Simulation summary

rock-salt MgO, Ti at the Mg position next to Sc at the Mg position (TiMg–ScMg), q = +1, S = 1, near-C2v point group by HSE06 hybrid DFT -> integrated spin density summed over all Mg sites 0.04 electrons, integrated spin density summed over all O sites 0.27 electrons, integrated spin density summed over all Sc sites 0.12 electrons, integrated spin density summed over all Ti sites 1.56 electrons
β-Si3N4 (space group P63/m), Mg on Si's site next to interstitial O, charge -1, spin 1/2, about Cs symmetry by r2SCAN on HSE06 geometries -> integrated spin density summed over all Mg sites 0.01 electrons, integrated spin density summed over all N sites 0.42 electrons, integrated spin density summed over all O sites 0.55 electrons, integrated spin density summed over all Si sites 0.02 electrons